PET-OMAD-S (machine-learned potential) predicts that SrO3 [Aea2] has a volume of 14.0 Å³ per atom.

PBEsol gives the La$_2$AgGa$_2$ (100) surface [P4/mbm] (10.6 Å slab) a surface energy of 1.06 J/m².

HSE06 predicts that Ta incorporated on the W sublattice (TaW) in W$_4$MoO$_{12}$ [I4/mmm] (1 out of 8) (remark: doubtful: the cells may differ in a second way, such as a distortion that only some of them made, so their differences needn't come from the stated change) has a substitution energy of -3.47 eV.

B1WC gives In incorporated on the Mo sublattice (InMo) (site 2 of 2) in Zn$_3$Mo$_2$O$_9$ [P2$_1$/m] (1 out of 4) a calculated widest gap near the Fermi level of 2.487 eV, a calculated gap between filled and empty levels of 1.066 eV, a net spin moment of the cell of 3 μB and a largest spin moment on one atom of 0.756 μB.